First-principles data

cubic VCrMnRu (F-43m)
functional: r2SCAN meta-GGA
interband ε2 (0.5 eV): 58
interband ε2 (0.75 eV): 64
interband ε2 (1 eV): 39
interband ε2 (1.25 eV): 32
interband ε2 (1.5 eV): 30
interband ε2 (2 eV): 32

hexagonal Ta4AlC2As (P-6m2)
functional: r2SCAN meta-GGA
interband ε2 (0.5 eV): 20
interband ε2 (0.75 eV): 40
interband ε2 (1 eV): 34
interband ε2 (1.25 eV): 28
interband ε2 (1.5 eV): 26
interband ε2 (2 eV): 20

tetragonal YSc2Sn (P4/mmm)
functional: r2SCAN meta-GGA
interband ε2 (0.5 eV): 48
interband ε2 (0.75 eV): 36
interband ε2 (1 eV): 23
interband ε2 (1.25 eV): 18
interband ε2 (1.5 eV): 15
interband ε2 (2 eV): 15

hexagonal Sc2NiAs2 (P6_3/mmc)
functional: r2SCAN meta-GGA
interband ε2 (0.5 eV): 8.8
interband ε2 (0.75 eV): 27
interband ε2 (1 eV): 30
interband ε2 (1.25 eV): 20
interband ε2 (1.5 eV): 15
interband ε2 (2 eV): 12

tetragonal Ti5MnCo4 (P4/mmm)
functional: r2SCAN meta-GGA
interband ε2 (0.5 eV): 49
interband ε2 (0.75 eV): 21
interband ε2 (1 eV): 15
interband ε2 (1.25 eV): 15
interband ε2 (1.5 eV): 19
interband ε2 (2 eV): 23

monoclinic Rh4SiAs3 (Pm)
functional: r2SCAN meta-GGA
interband ε2 (3 eV): 17
interband ε2 (5 eV): 12

orthorhombic Zr6TaIr5 (Cmmm)
functional: r2SCAN meta-GGA
interband ε2 (3 eV): 14
interband ε2 (5 eV): 13

MgRu2Si2 (I4/mmm)
functional: r2SCAN meta-GGA
interband ε2 (0.5 eV): 9.5
interband ε2 (0.75 eV): 11
interband ε2 (1 eV): 15
interband ε2 (1.25 eV): 27
interband ε2 (1.5 eV): 34
interband ε2 (2 eV): 21

tetragonal CoRuIr2 (I4/mmm)
functional: r2SCAN meta-GGA
interband ε2 (0.5 eV): 86
interband ε2 (0.75 eV): 61
interband ε2 (1 eV): 58
interband ε2 (1.25 eV): 57
interband ε2 (1.5 eV): 51
interband ε2 (2 eV): 46

tetragonal SrRh4P2 (P4_2/mnm)
functional: r2SCAN meta-GGA
interband ε2 (0.5 eV): 47
interband ε2 (0.75 eV): 37
interband ε2 (1 eV): 32
interband ε2 (1.25 eV): 30
interband ε2 (1.5 eV): 35
interband ε2 (2 eV): 28

tetragonal Mg2Pd2In (P4/mbm)
functional: r2SCAN meta-GGA
interband ε2 (3 eV): 6.9
interband ε2 (5 eV): 4.0

tetragonal Ta4NiSi (P4/mcc)
functional: r2SCAN meta-GGA
interband ε2 (3 eV): 18
interband ε2 (5 eV): 11

LaIr2Al5 (Immm)
functional: r2SCAN meta-GGA
interband ε2 (3 eV): 10
interband ε2 (5 eV): 8.4

rhombohedral HoGa3 (R-3m)
functional: r2SCAN meta-GGA
interband ε2 (3 eV): 16
interband ε2 (5 eV): 7.0

cubic SrPd3O4 (Pm-3n)
functional: r2SCAN meta-GGA
interband ε2 (0.5 eV): 18
interband ε2 (0.75 eV): 7.8
interband ε2 (1 eV): 9.0
interband ε2 (1.25 eV): 17
interband ε2 (1.5 eV): 16
interband ε2 (2 eV): 9.1

hexagonal Zr6RhAl2 (P-62m)
functional: r2SCAN meta-GGA
interband ε2 (3 eV): 15
interband ε2 (5 eV): 9.2